First-principles data

compound; symmetry; method; result
cubic Ba2 O6 Te1 Zn1; Fm3̄m; r2SCAN; "one-dimensional r.m.s. amplitude of vibration of barium atoms at 0 K 0.034 angstrom; one-dimensional r.m.s. amplitude of vibration of zinc atoms at 0 K 0.044 angstrom; one-dimensional r.m.s. amplitude of vibration of tellurium atoms at 0 K 0.028 angstrom; one-dimensional r.m.s. amplitude of vibration of oxygen atoms at 0 K 0.059 angstrom"
monoclinic Ba2 Bi1 Ga1 O1; P2₁/m; r²SCAN+rVV10; "one-dimensional r.m.s. amplitude of vibration of barium atoms at 0 K 0.041 angstrom; one-dimensional r.m.s. amplitude of vibration of gallium atoms at 0 K 0.047 angstrom; one-dimensional r.m.s. amplitude of vibration of bismuth atoms at 0 K 0.037 angstrom; one-dimensional r.m.s. amplitude of vibration of oxygen atoms at 0 K 0.065 angstrom"
tetragonal Ag1 Cd2 In1 S4; I4̄2m; r²SCAN+rVV10; "one-dimensional r.m.s. amplitude of vibration of silver atoms at 0 K 0.056 angstrom; one-dimensional r.m.s. amplitude of vibration of cadmium atoms at 0 K 0.048 angstrom; one-dimensional r.m.s. amplitude of vibration of indium atoms at 0 K 0.043 angstrom; one-dimensional r.m.s. amplitude of vibration of sulfur atoms at 0 K 0.054 angstrom"
orthorhombic In1 K1 O6 Te2; Pnma; r2SCAN; "one-dimensional r.m.s. amplitude of vibration of potassium atoms at 0 K 0.060 angstrom; one-dimensional r.m.s. amplitude of vibration of indium atoms at 0 K 0.035 angstrom; one-dimensional r.m.s. amplitude of vibration of tellurium atoms at 0 K 0.037 angstrom; one-dimensional r.m.s. amplitude of vibration of oxygen atoms at 0 K 0.065 angstrom"
alpha-MnSO₄; -; r²SCAN+U; "one-dimensional r.m.s. amplitude of vibration of manganese atoms at 0 K 0.047 angstrom; one-dimensional r.m.s. amplitude of vibration of sulfur atoms at 0 K 0.042 angstrom; one-dimensional r.m.s. amplitude of vibration of oxygen atoms at 0 K 0.061 angstrom"
rhombohedral Ga1 Ni2 O6 Sb1; R3; r²SCAN+U; "one-dimensional r.m.s. amplitude of vibration of nickel atoms at 0 K 0.037 angstrom; one-dimensional r.m.s. amplitude of vibration of gallium atoms at 0 K 0.036 angstrom; one-dimensional r.m.s. amplitude of vibration of antimony atoms at 0 K 0.028 angstrom; one-dimensional r.m.s. amplitude of vibration of oxygen atoms at 0 K 0.051 angstrom"
tetragonal Mg1 S2 Zn1; P4̄m2; r2SCAN; "one-dimensional r.m.s. amplitude of vibration of magnesium atoms at 0 K 0.059 angstrom; one-dimensional r.m.s. amplitude of vibration of zinc atoms at 0 K 0.048 angstrom; one-dimensional r.m.s. amplitude of vibration of sulfur atoms at 0 K 0.052 angstrom"
monoclinic Ce2 K5 Na1 O24 S6; C2/m; r²SCAN+U; "one-dimensional r.m.s. amplitude of vibration of potassium atoms at 0 K 0.064 angstrom; one-dimensional r.m.s. amplitude of vibration of sodium atoms at 0 K 0.065 angstrom; one-dimensional r.m.s. amplitude of vibration of cerium atoms at 0 K 0.035 angstrom; one-dimensional r.m.s. amplitude of vibration of sulfur atoms at 0 K 0.044 angstrom; one-dimensional r.m.s. amplitude of vibration of oxygen atoms at 0 K 0.065 angstrom"